crystal; case; method; remark; desorption energy of the etching product [eV]
(01-12) InF3 surface; reaction In(acnac)* + 2 F* → In vacancy + InF2(acnac)(g) (acnac = 4-iminopent-2-en-2-olate) at a top In atom (originally bonded to 6 F), lateral cell area of 1.17 nm²; ωB97M-V//r²SCAN+rVV10; not checked against measurements; 4.41
(111) SrF2 surface; reaction SrI* + F* → Sr vacancy + SrFI(g) at a top Sr atom (originally bonded to 7 F), lateral cell area of 1.29 nm²; ωB97M-V//r²SCAN+rVV10; not checked against measurements; 6.65
α-AlF3(01-12) at its sixfold site; reaction Al(PMe3)* + 3 F* → Al vacancy + AlF3(PMe3)(g) at a top Al atom (originally bonded to 6 F), 1.92 nm² cell; r²SCAN+rVV10; "not checked against measurements; a state may be metastable"; 5.91
ZrF4 in the amorphous phase; reaction Zr(NH3)* + 4 F* → Zr vacancy + ZrF4(NH3)(g) at a top Zr atom (originally bonded to 6 F), lateral cell area of 1.39 nm²; HSE06-D3(BJ)//r²SCAN+rVV10; "not checked against measurements; one site of one small amorphous model"; 3.30
fluorinated anatase TiO2(101) (10.3 F nm⁻²); reaction TiH* + 3 F* → Ti vacancy + TiHF3(g) at a top Ti atom (originally bonded to 4 O and 2 F), lateral cell area of 1.16 nm²; ωB97M-V//r²SCAN+rVV10; "not checked against measurements; a state may be metastable"; 3.59
fluorinated β-Ga2O3(010) with 11.6 F/nm²; reaction Ga(NH2)2* + F* → Ga vacancy + GaF(NH2)2(g) at a top Ga atom (originally bonded to 3 F and 2 O), lateral cell area of 1.37 nm²; HSE06-D3(BJ)//r²SCAN+rVV10; "not checked against measurements; the surface is metastable, as it has a lower form"; 5.75
(001) SnF4 surface; reaction Sn(CH3COO)* + 3 F* → Sn vacancy + SnF3(CH3COO)(g) at a top Sn atom (originally bonded to 6 F), lateral cell area of 1.65 nm²; ωB97M-V//r²SCAN+rVV10; not checked against measurements; 4.25
chlorinated monoclinic HfO2(-111) surface at a Cl coverage of 9.2 nm⁻²; reaction Hf(tfac)3* + Cl* → Hf vacancy + HfCl(tfac)3(g) (tfac = trifluoroacetylacetonate) at a top Hf atom (originally bonded to 4 O and 3 Cl), lateral cell area of 1.31 nm²; rev-vdW-DF2//r²SCAN+rVV10; "not checked against measurements; crowded by its periodic images; includes the strain of a crowded layer; may include a rearrangement of the surface"; 1.39
fluorinated alpha-Al2O3(0001), 10.2 F/nm²; reaction Al(OH)3* → Al vacancy + Al(OH)3(g) at a top Al atom (originally bonded to 3 F and 3 O), on a reconstructed surface, cell area 1.37 nm²; HSE06-D3(BJ)//r²SCAN+rVV10; "not checked against measurements; a state may be metastable; the surface has many rebuilt forms, and lower ones may exist"; 6.22
fluorinated m-HfO2(-111), F areal density 18.3 × 10¹⁴ cm⁻²; "reaction Hf(NMe2)* + 3 F* → Hf vacancy + HfF3(NMe2)(g) at a top Hf atom (originally bonded to 6 F; already out on the surface, 6.3 Å from its lattice site), on a reconstructed surface, cell area 1.31 nm²"; HSE06-D3(BJ)//r²SCAN+rVV10; "not checked against measurements; includes a rearrangement of the surface; the surface has many rebuilt forms, and lower ones may exist; the surface is metastable, as it has a lower form"; 2.70
ScF3(100) at its sixfold site; reaction Sc(HCOO)* + 2 F* → Sc vacancy + ScF2(HCOO)(g) at a top Sc atom (originally bonded to 6 F), 1.62 nm² cell; r²SCAN+rVV10; "not checked against measurements; includes a rearrangement of the surface; the vacancy's form may be peculiar to r2SCAN+rVV10"; 4.94
(111) BaF2 surface; reaction Ba(OCH3)2* → Ba vacancy + Ba(OCH3)2(g) at a top Ba atom (originally bonded to 7 F), lateral cell area of 1.48 nm²; rev-vdW-DF2//r²SCAN+rVV10; not checked against measurements; 5.25